First-principles data

Crystal	Case	Functional	Remark	Vacancy–Si NN distance in the optimized structure [Å]	Vacancy–Sc NN distance in the optimized structure [Å]	Vacancy–N NN distance in the optimized structure [Å]	Vacancy–Al NN distance in the optimized structure [Å]	Distance from the moved N to the nearest Si (after relaxation) [Å]	Distance from the moved N to the nearest Co (after relaxation) [Å]
short-circuited CoSi2(111)/Al0.67Sc0.33N(0001)/CoSi2(111) capacitor with a wurtzite film and Si-terminated electrodes	8 cation planes thick, ordered alloy with zigzag chains of the rarer cation, fluorite-type CoSi2 strained to fit the film, abrupt single-domain model, polarized from bottom to top, with one N moved from the film's outermost layer into the electrode at the top interface, one per 83 Å², neutral cell	r2SCAN+rVV10	not checked against measurements; an electrode reconstructed	2.60	2.24	2.98	1.91	1.76	1.92